Q: What does r2SCAN+rVV10 give for Y2PdTe3 in Pnma?
A: The mean Bader charge (Y) is 1.82 e, the mean Bader charge (Pd) is -0.66 e and the mean Bader charge (Te) is -1.00 e.

Q: What does r2SCAN give for ScCuAs2 in P4/nmm?
A: The mean Bader charge (Sc) is 1.62 e, the mean Bader charge (Cu) is 0.11 e and the mean Bader charge (As) is -0.87 e.

Q: What does r2SCAN give for YPtZn2Al in Imm2?
A: The mean Bader charge (Y) is 1.79 e, the mean Bader charge (Pt) is -2.27 e, the mean Bader charge (Zn) is -0.46 e and the mean Bader charge (Al) is 1.39 e.

Q: What does r2SCAN+rVV10 give for TmHI2 in R3m?
A: The mean Bader charge (Tm) is 1.87 e, the mean Bader charge (H) is -0.65 e and the mean Bader charge (I) is -0.61 e.

Task: estimate the r2SCAN result for Bi2W2O9 in Pbcn.
Answer: mean Bader charge (Bi) 2.01 e, mean Bader charge (W) 3.14 e and mean Bader charge (O) -1.14 e

Q: What does r2SCAN give for Sr3BiO6 in P2_1/c?
A: The mean Bader charge (Sr) is 1.62 e, the mean Bader charge (Bi) is 2.59 e and the mean Bader charge (O) is -1.24 e.

Task: estimate the r2SCAN result for AgBi2O4 in P4/ncc.
Answer: mean Bader charge (Ag) 0.91 e, mean Bader charge (Bi) 1.86 e and mean Bader charge (O) -1.16 e

Q: What does r2SCAN give for RhIrPdPt in R3m?
A: The mean Bader charge (Rh) is 0.16 e, the mean Bader charge (Ir) is -0.04 e, the mean Bader charge (Pd) is 0.04 e and the mean Bader charge (Pt) is -0.16 e.

Q: What does r2SCAN give for Rh2ZrSb in P6_3/mmc?
A: The mean Bader charge (Rh) is -0.98 e, the mean Bader charge (Zr) is 1.75 e and the mean Bader charge (Sb) is 0.21 e.

Q: What does r2SCAN give for LiP5 in Pna21?
A: The mean Bader charge (Li) is 0.89 e and the mean Bader charge (P) is -0.18 e.

Task: estimate the r2SCAN result for Pd2CuBi in Fm-3m.
Answer: mean Bader charge (Pd) -0.36 e, mean Bader charge (Cu) 0.20 e and mean Bader charge (Bi) 0.52 e

Task: estimate the r2SCAN result for NaYAs2O7 in C2.
Answer: mean Bader charge (Na) 0.90 e, mean Bader charge (Y) 2.34 e, mean Bader charge (As) 2.87 e and mean Bader charge (O) -1.28 e

Q: What does r2SCAN give for KLiBiF6 in P-31c?
A: The mean Bader charge (K) is 0.92 e, the mean Bader charge (Li) is 0.92 e, the mean Bader charge (Bi) is 2.53 e and the mean Bader charge (F) is -0.73 e.

Q: What does r2SCAN+rVV10 give for CsAuCmTe3 in Cmcm?
A: The mean Bader charge (Cs) is 0.77 e, the mean Bader charge (Au) is -0.38 e, the mean Bader charge (Cm) is 1.60 e and the mean Bader charge (Te) is -0.66 e.

Q: What does r2SCAN give for LiAcTeO5 in C2/c?
A: The mean Bader charge (Li) is 0.90 e, the mean Bader charge (Ac) is 2.37 e, the mean Bader charge (Te) is 3.46 e and the mean Bader charge (O) is -1.35 e.

Task: estimate the r2SCAN result for Li4ZnCl6 in Cc.
Answer: mean Bader charge (Li) 0.91 e, mean Bader charge (Zn) 1.16 e and mean Bader charge (Cl) -0.80 e

Task: estimate the r2SCAN result for Rh2Sn3S3 in R-3.
Answer: mean Bader charge (Rh) -0.24 e, mean Bader charge (Sn) 0.95 e and mean Bader charge (S) -0.79 e

Task: estimate the r2SCAN+rVV10 result for K3MnPu2S6 in C2/m.
Answer: mean Bader charge (K) 0.80 e, mean Bader charge (Mn) 1.31 e, mean Bader charge (Pu) 1.91 e and mean Bader charge (S) -1.25 e

Task: estimate the r2SCAN+U result for Fe3V5O16 in P2.
Answer: mean Bader charge (Fe) 1.97 e, mean Bader charge (V) 2.32 e and mean Bader charge (O) -1.10 e

Q: What does r2SCAN give for Ba2Ir2Sn in C2/c?
A: The mean Bader charge (Ba) is 1.19 e, the mean Bader charge (Ir) is -1.19 e and the mean Bader charge (Sn) is 0.00 e.

Q: What does r2SCAN give for D022 TaAl3 in I4/mmm?
A: The mean Bader charge (Ta) is -1.25 e and the mean Bader charge (Al) is 0.42 e.

Q: What does r2SCAN+rVV10 give for NaCe5Te8 in I-4?
A: The mean Bader charge (Na) is 0.86 e, the mean Bader charge (Ce) is 1.67 e and the mean Bader charge (Te) is -1.15 e.

Q: What does r2SCAN give for Y3Mg3IrCuAl in P-6?
A: The mean Bader charge (Y) is 1.51 e, the mean Bader charge (Mg) is 1.31 e, the mean Bader charge (Ir) is -3.28 e, the mean Bader charge (Cu) is -2.90 e and the mean Bader charge (Al) is -2.31 e.

Task: estimate the r2SCAN result for CsSr2Nb3O10 in P4/mmm.
Answer: mean Bader charge (Cs) 0.90 e, mean Bader charge (Sr) 1.64 e, mean Bader charge (Nb) 2.84 e and mean Bader charge (O) -1.27 e

Q: What does r2SCAN give for ZrAuGe2 in P4/nmm?
A: The mean Bader charge (Zr) is 1.54 e, the mean Bader charge (Au) is -0.52 e and the mean Bader charge (Ge) is -0.51 e.

Task: estimate the r2SCAN result for Sc2Ni4Zn3 in Cmce.
Answer: mean Bader charge (Sc) 1.57 e, mean Bader charge (Ni) -0.67 e and mean Bader charge (Zn) -0.15 e

Task: estimate the r2SCAN result for ScCuZn in P-62m.
Answer: mean Bader charge (Sc) 1.56 e, mean Bader charge (Cu) -1.10 e and mean Bader charge (Zn) -0.45 e

Task: estimate the r2SCAN+U result for Cu3Mo2O9 in Pnma.
Answer: mean Bader charge (Cu) 1.31 e, mean Bader charge (Mo) 2.77 e and mean Bader charge (O) -1.05 e

Q: What does r2SCAN give for ZrPdAl in Pnma?
A: The mean Bader charge (Zr) is 1.41 e, the mean Bader charge (Pd) is -2.27 e and the mean Bader charge (Al) is 0.86 e.

Q: What does r2SCAN+rVV10 give for AgMn2Te4 in Fd-3m?
A: The mean Bader charge (Ag) is 0.10 e, the mean Bader charge (Mn) is 0.93 e and the mean Bader charge (Te) is -0.49 e.

Q: What does r2SCAN give for Sc2MnIr3 in P6_3/mmc?
A: The mean Bader charge (Sc) is 1.63 e, the mean Bader charge (Mn) is 0.60 e and the mean Bader charge (Ir) is -1.28 e.

Task: estimate the r2SCAN+rVV10 result for Rb2PaCl6 in P-3m1.
Answer: mean Bader charge (Rb) 0.89 e, mean Bader charge (Pa) 2.47 e and mean Bader charge (Cl) -0.71 e